trigonal RuNiAl (P3m1, No. 156) by GGA-PBEsol → calculated energy band gap 0.00 eV
tetragonal dinickel boride (I4/mcm, No. 140), under uniaxial strain of +1% in the [001] direction by TPSS → density of states within about 0.2 eV of the Fermi energy 0.593 states/eV per atom